Ni2ZrTe3 (P21/m); rev-vdW-DF2; heat of formation: -0.5 eV/atom
RhFeTa4, (101)-oriented slab, approx. thickness 8 Å, Mn instead of the outermost Fe; DFT (r2SCAN); workfunction: 4.4 eV
Rh3YB2 (P6/mmm), substitutional C impurity at the B site (C(B)), 1 out of 12; DFT (PBEsol); density of states within about 0.4 eV of the Fermi energy: 0.374 states/eV per atom
hcp Fe (P63/mmc), substitutional Cr atom (Cr(Fe)), 1 out of 36; v2-sregTM (remark: doubtful: the cells may be in different spin or electronic states, so their differences needn't come from the stated change); total magnetization of the cell: 0.802 Bohr magnetons
Ba2SeH2(10-11) (P-3m1), 6.9 Å thin film; PET-OMat-S (machine-learned potential); surface energy σ: 0.6 J/m2
InHf6N (R-3); DFT (r2SCAN); length of lattice vector a: 8.473 Å; c lattice constant: 7.584 Å
Li2O (Fm-3m), substitutional Cd impurity at the Li site (Cd(Li)), with 2.5% cadmium; DFT (r2SCAN); total magnetization of the cell: 1 Bohr magnetons; maximum spin magnetic moment on a single atom: 0.121 Bohr magnetons
SrRuIr2Ga4 (R-3m), Ba substituting for Sr, 1 in 4; hybrid DFT (HSE06); density of states within about 0.4 eV of the Fermi energy: 0.298 states/eV per atom
PtB(11-20) (P-3m1), 6.1 Å thin film; hybrid DFT (HSE06); density of states within about 0.2 eV of the Fermi energy: 0.182 states/eV per atom
α-Ta2C (P-3m1), substitutional Ir impurity at the Ta site (Ir(Ta)), 1 out of 18; DFT (r2SCAN); density of states within about 0.4 eV of the Fermi energy: 0.299 states/eV per atom
VZr2Te6 (C2/m), nanosheet, 1-layer; r2SCAN+rVV10; net magnetic moment μ: 0.2 μ_B/atom
W3TaS2Se6 (Pm), substitutional As impurity at the Se site (As(Se)) (site 5 of 6), 1 out of 12; PET-OMat-S (machine-learned potential) (remark: doubtful: it includes the strain energy of another functional's geometry); ΔE_sub: 1.1 eV
delafossite InAgO2 (R-3m), substitutional Re impurity at the In site (Re(In)), 1 out of 7; DFT (r2SCAN); length of lattice vector a: 3.276 Å; c lattice constant: 19.08 Å; ⟨dNN⟩ (dopant site, 6-fold coordination): 2.039 Å; change in cell volume per atom: 0.222 %
Ir2O2F3(001) (C2/c), 5.4 Å thin film; hybrid DFT (HSE06) (remark: doubtful); calculated Eg: 0.3 eV
Mo2Si3C5 (Imm2); MACE-MPA-0 (machine-learned potential); volume per atom: 12 Å³/atom
Zn2MgSe2Te (P3m1), neutral Se vacancy (V(Se)) (site 2 of 4), simulation box of 48 atoms; hybrid DFT (HSE06); calculated widest band gap in the vicinity of the Fermi level: 1.522 eV; calculated occupied-unoccupied gap: 1.522 eV
MgS2C2O6F6 (R-3), sheet, 1 layer; HSE06+D3; calculated min. direct gap: 8.925 eV
NiPt5, (010)-oriented slab, ca. 12 Å thick; DFT (r2SCAN) (remark: doubtful); workfunction: 5.6 eV
InPt2Pu2(100) (P4/mbm), 11.3 Å thin film; optB86b-vdW (remark: not the ground state); net magnetic moment μ: 2.1 μ_B/atom
In3AgTi4 (I4/mmm), neutral In-on-Ti antisite (In(Ti)), simulation box of 32 atoms; r2SCAN+SOC; density of states within about 0.4 eV of the Fermi energy: 0.909 states/eV per atom
Sc2AsTe (R-3m), (11-20) surface, 13.8 Å film; DFT (r2SCAN); density of states within about 0.2 eV of the Fermi energy: 0.517 states/eV per atom
ZnZr2HfP (Cmc21); PET-OMAD-S (machine-learned potential); B0: 111 GPa
BaCaCuAl (R3m), neutral Al vacancy, 28-atom cell; TM; density of states within about 0.4 eV of the Fermi energy: 0.930 states/eV per atom
Pd2InPb3 (Fmm2); DFT (r2SCAN); mean bond length at the Pb site for 15-fold coordination: 3.396 Å